DFT results

| formula | case | theory | remark | dissociation energy at 0 K [eV] |
|---|---|---|---|---|
| gas-phase dissociation W(vtms)(CO)4⁺ (rearranged) → W(vtms)(CO)3 + CO⁺ | vtms: vinyltrimethylsilane | ωB97M-V//ωB97X-D3(BJ) | not checked against measurements | 8.66 |
| the gas-phase dissociation Nb(tBu)F4⁺ → Nb(tBu)F3 + F⁺ | - | ωB97M-V//ωB97X-D3(BJ) | not checked against measurements; the ion is at best metastable | 14.02 |
| gas-phase dissociation Co(CO)2(NO)(thf)⁻ (in loosely held pieces) → Co(CO)2(thf)⁻ (as loosely held pieces) + NO | thf: tetrahydrofuran | ωB97M-V//ωB97X-D3(BJ) | not checked against measurements; spin-contaminated; a ground state's spin is unsure | 2.59 |
| gas-phase dissociation AsH(NEtMe)2⁻ → AsH(NEtMe)⁻ + NEtMe | - | ωB97M-V//ωB97X-D3(BJ) | not checked against measurements; the ion is at best metastable | 0.77 |
| gas-phase dissociation SiCl3(iPr-amd)⁻ → SiCl2(iPr-amd)⁻ (rearranged) + Cl | iPr-amd: N,N'-diisopropylacetamidinato | ωB97M-V//ωB97X-D3(BJ) | not checked against measurements | 2.76 |
| gas-phase dissociation Sc(tBu)Cl2⁻ → ScCl2⁻ + tBu | - | ωB97M-V//ωB97X-D3(BJ) | not checked against measurements | 2.23 |
| anion dissociation (AsH2(NiPr2)⁻ → AsH(NiPr2)⁻ + H, gas phase) | - | ωB97M-V//ωB97X-D3(BJ) | not checked against measurements; the ion is at best metastable | 1.24 |
| gas-phase dissociation HfCl3(NMe2)⁺ → HfCl3 + NMe2⁺ (rearranged) | - | ωB97M-V//ωB97X-D3(BJ) | not checked against measurements | 1.42 |